Simulation summary

We ran PBEsol on a V_Sb^{0} center in Fe5Sb4 in I4/m, #87 (27-atom simulation cell, Fe-rich chemical potentials) and found that its formation enthalpy is 2.4 eV.
We ran PBEsol on SrCa3Rh in P-1 and found that its average DOS within approximately ±0.2 eV of the Fermi level is 0.653 states/eV per atom, its Hill shear modulus is 11.84 GPa, its Hill-averaged Young's modulus is 30.02 GPa, its Poisson's ratio ν_H in the Hill approximation is 0.268, its polycrystalline longitudinal sound velocity is 3.520 km s⁻¹ and its S-wave velocity of the polycrystalline material is 1.982 km s⁻¹.
We ran r2SCAN+D3(BJ) on the (010) surface of NaC in Immm (13.5 Å film) and found that its γ_surf is 0.7 J/m2.
When NiC2N2SeS in Cm, #8 is calculated with PBEsol+SOC, the net magnetic moment μ is 0.3 μB/atom.
We ran PBEsol+D3 on a V_S^{0} center (site 3 of 5) in ordered Cd0.25Zn0.75S0.625Se0.375 in P3m1, #156 (48-atom host supercell, chemical potentials taken from the elemental phases) (remark: doubtful: it includes the strain energy of another functional's geometry) and found that its formation enthalpy is 4.6 eV.
When a P_C center (next to 6 Ti) in NbTi3C2N2 in R3m, #160 (1/8 substitution) is calculated with r2SCAN, the energy of substitution is 1.5 eV.
We ran PBEsol on a (110)-oriented Cu2Au5 surface in C2/c, #15 (t_film = 8.9 Å) (remark: doubtful) and found that its average DOS within approximately ±0.2 eV of the Fermi level is 0.264 states/eV per atom.
When a (10-10)-oriented Al3PdNb2 surface in P6_3/mmc, #194 (t_film = 13.5 Å) is calculated with vdW-DF-C09, the average DOS within approximately ±0.2 eV of the Fermi level is 0.592 states/eV per atom.
When a (110)-oriented Au3Hf2 surface in I4/mmm, #139 (t_film = 9.8 Å) is calculated with r2SCAN, the WF is 4.4 eV.
We ran HSE06 on a (11-20)-oriented Al3Cu2Ag3 surface in R3m, #160 (t_film = 7.1 Å) (remark: doubtful) and found that its average DOS within approximately ±0.2 eV of the Fermi level is 0.250 states/eV per atom.
We ran r2SCAN on an isolated sheet of CoSBr in C2/m, #12 (2L) and found that its calculated smallest valence-to-conduction band gap at the same k-point is 1.133 eV.
We ran HSE06+D3(BJ) on Sn substituting for Zr in ZrS3 in P21/m (1 in 8) and found that its energy of substitution is 5.2 eV.
When Pd5Ti2 in P-1, #2 is calculated with PBEsol, the average DOS within approximately ±0.4 eV of the Fermi level is 0.722 states/eV per atom.
When CuGd3O6 in P-1, #2 is calculated with HISS, the calculated E_g is 2.4 eV.
We ran LDA on Ta substituting for Ti in a sheet of TiS2 (25% Ta) and found that its average DOS within approximately ±0.4 eV of the Fermi level is 0.378 states/eV per atom.
When AgPt2Ru3 in Cm, #8 is calculated with PBEsol, the volume per atom is 14 Å^3/atom.